Computed values

Calculations on F-containing a-Al2O3 with 1.8 HF/nm² adsorbed (rearranged structure) (1.11 nm² cell) with HSE06//r2SCAN+rVV10 (remark: a rebuilt layer, which a real surface needn't reach; one patch of a glass that a learned potential made) yield a shift of the vacuum level from the unmodified surface, relative to the potential deep in the slab of -0.34 eV.
Calculations on hydroxylated bixbyite In2O3(111) (3.4 bridging OH/nm²) after adsorption of 2.3 HF/nm² (1.78 nm² cell) with r2SCAN+rVV10 (remark: a rebuilt layer, which a real surface needn't reach) yield a shift of the vacuum level from the unmodified surface, relative to the potential deep in the slab of 1.16 eV.
Calculations on the surface obtained from bare amorphous HfO2 by removing 10.0 O per nm² and filling the vacated sites with S (1.20 nm² cell) with RPBE//r2SCAN+rVV10 (remark: a rebuilt layer, which a real surface needn't reach; one patch of a glass that a learned potential made; the slab may be too thin) yield a shift of the vacuum level from the unmodified surface, relative to the potential deep in the slab of 1.47 eV.
With r2SCAN+rVV10, we obtain for the reconstructed clean β-Si3N4(0001) surface after replacement of 2.0 N atoms per nm² with 3 Cl each (1.50 nm² cell) (remark: a rebuilt layer, which a real surface needn't reach) a shift of the vacuum level from the unmodified surface, relative to the potential deep in the slab of 0.36 eV.
Calculations on Cl-terminated Si(111) (one Cl per top Si atom) with 7.8 Cl per nm² replaced by F (1.15 nm² cell) with r2SCAN+rVV10 (remark: this method missed its lab check on level shifts) yield a shift of the vacuum level from the unmodified surface, relative to the potential deep in the slab of 0.80 eV.
Calculations on the initially bare anatase TiO2(101) surface at an adsorbed HBr coverage of 1.7 nm⁻² (1.16 nm² cell) with HSE06//r2SCAN+rVV10 yield a shift of the vacuum level from the unmodified surface, relative to the potential deep in the slab of 0.62 eV.
With RPBE//r2SCAN+rVV10, we obtain for initially bare Ge(100), with buckled dimers (p(2×2)), after adsorbing 4.7 F per nm² (1.28 nm² cell) (remark: r2SCAN+rVV10 missed its lab check on level shifts) a shift of the vacuum level from the unmodified surface, relative to the potential deep in the slab of 1.66 eV.
With HSE06//r2SCAN+rVV10, we obtain for hydroxylated wz-ZnO(0001) with a bridging OH density of 5.6 nm⁻², after 5.5 nm⁻² of the OH were replaced by Cl (1.08 nm² cell) (remark: the polar slab has an unscreened field) a shift of the vacuum level from the unmodified surface, relative to the potential deep in the slab of 3.27 eV.
With r2SCAN+rVV10, we obtain for initially unpassivated InP(110) with fluorine adsorbed to an areal density of 10.9 atoms/nm² (1.47 nm² cell) (remark: a rebuilt layer, which a real surface needn't reach; this method missed its lab check on level shifts) a shift of the vacuum level from the unmodified surface, relative to the potential deep in the slab of 0.76 eV.
With RPBE//r2SCAN+rVV10, we obtain for SiO2(0001) (α-quartz, 9.7 geminal silanols per nm² as prepared) after adsorption of HCl to a coverage of 2.8 per nm² (1.44 nm² cell) a shift of the vacuum level from the unmodified surface, relative to the potential deep in the slab of 0.49 eV.
With RPBE//r2SCAN+rVV10, we obtain for the initially bare bixbyite Y2O3(111) surface after replacement of 0.5 O/nm² with Cl (2 Cl per O replaced) (1.94 nm² cell) a shift of the vacuum level from the unmodified surface, relative to the potential deep in the slab of 0.33 eV.
Calculations on fluorinated rutile SnO2(110), with 4.7 terminal F and 4.7 bridging F per nm², after adsorbing 4.7 HF per nm² (1.29 nm² cell) with rev-vdW-DF2//r2SCAN+rVV10 (remark: a rebuilt layer, which a real surface needn't reach; sensitive to the slab's thickness) yield a shift of the vacuum level from the unmodified surface, relative to the potential deep in the slab of -0.30 eV.
With HSE06//r2SCAN+rVV10, we obtain for GaN(0001) with 75% of the surface Ga atoms terminated by NH2 and 25% by NH3, after replacement of 1.0 NH2/nm² with F (1.05 nm² cell) (remark: the polar slab has an unscreened field) a shift of the vacuum level from the unmodified surface, relative to the potential deep in the slab of 0.21 eV.
Calculations on O-substituted monolayer MoS2 with 0.7 S atoms per nm² replaced (1.40 nm² cell) with HSE06//r2SCAN+rVV10 yield a shift of the vacuum level from the unmodified surface, relative to the potential deep in the slab of 0.08 eV.
With RPBE//r2SCAN+rVV10, we obtain for the initially bare monoclinic ZrO2 (-111) surface at a HBr coverage of 6.8 nm⁻² (1.33 nm² cell) (remark: a rebuilt layer, which a real surface needn't reach) a shift of the vacuum level from the unmodified surface, relative to the potential deep in the slab of 1.58 eV.
Calculations on initially bare Si0.5Ge0.5(100), with buckled dimers (p(2×2)), after adsorbing 4.9 HF per nm² (1.23 nm² cell) with RPBE//r2SCAN+rVV10 (remark: a rebuilt layer, which a real surface needn't reach; one random arrangement of the alloy; r2SCAN+rVV10 missed its lab check on level shifts) yield a shift of the vacuum level from the unmodified surface, relative to the potential deep in the slab of 0.50 eV.